Computed values

rhombohedral barium indium bismuth oxide (Ba2InBiO6) (R-3) by MACE-MPA-0 (machine-learned potential) → heat of formation -2.0 eV per atom
Cu2InAlSeS3 (P1) by DFT (PBEsol) → atomic volume 20 A^3/atom
trigonal GeSn6C (P3m1), +1.2% biaxial strain in the (0001) plane by DFT (PBEsol) → frequency of the lowest Γ-point optical mode (negative values denote imaginary frequencies) 24.13 cm-1
trigonal La2H2ClI3 (P3m1) by r²SCAN+D3(BJ) → frequency of the lowest Γ-point optical mode (negative values denote imaginary frequencies) 16.69 cm-1
trigonal GaAlSi2O6 (P31m) by PBEsol+D3(BJ) → one-third of the trace of the high-frequency dielectric tensor 3.343, long-wavelength refractive index n∞ averaged over polarisation directions 1.828, birefringence Δn (ne − no) 0.033
trigonal sodium potassium palladium carbide (NaKPdC2) (P3m1) by DFT-LDA → frequency of the lowest Γ-point optical mode (negative values denote imaginary frequencies) 64.96 cm-1
hexagonal Sc-Pt-Ga compound ScPtGa (P63/mmc), on the lattice of TiPtGa by HISS+SOC → calculated bandgap 0.0 eV
orthorhombic Pd-Au-In compound PdAuIn (Imma) by r2SCAN meta-GGA → compression modulus 106 GPa
tetragonal NiCaCN (P4/nmm) by DFT (PBEsol) → electronic DOS in a window of about ±0.2 eV centered on the Fermi energy 0.327 states/eV per atom, Voigt–Reuss–Hill shear modulus 82.27 GPa, VRH Young's modulus 210.4 GPa, elastic constant C11 237.3 GPa, elastic constant C12 156.2 GPa, elastic constant C13 78.42 GPa
trigonal mercury tin gallium fluoride (HgSnGaF6) (P3) by TASK → electronic DOS in a window of about ±0.2 eV centered on the Fermi energy 0.394 states/eV per atom
tetragonal Zr-Co-Ag compound Zr4CoAg (P4/mmm) by DFT (PBEsol) → elastic constant C13 98.13 GPa, elastic constant C33 156.1 GPa, elastic constant C44 56.87 GPa, max. atomic spin moment ms 0.606 μB, Poisson's ratio νH in the Hill approximation 0.331, longitudinal acoustic velocity (polycrystalline average) 4.870 km/s
GaAl3N4 (Cm), -1% biaxial strain in the (001) plane by DFT (PBEsol) → elastic strain energy 2.771 meV per atom, direction-averaged in-plane stress σip (positive for tension) -3.934 GPa
monoclinic Cu-Au-Sn compound Cu3Au2Sn (C2/m), -3% biaxial strain in the (010) plane by r2SCAN meta-GGA → atomic volume 16 A^3/atom
Ta5W3 (P4/mmm) by DFT (PBEsol) → electronic DOS in a window of about ±0.2 eV centered on the Fermi energy 0.879 states/eV per atom
BaLa2O2 (I4/mmm), on the lattice of BaY2O2 by HSE06 hybrid DFT → electronic DOS in a window of about ±0.2 eV centered on the Fermi energy 0.646 states/eV per atom
orthorhombic Hf-Ti-Sn compound HfTi2Sn (Pmmm) by DFT-LDA → electronic DOS in a window of about ±0.2 eV centered on the Fermi energy 1.090 states/eV per atom, mean magnitude of the group velocity on the Fermi surface 2.707 10⁵ m/s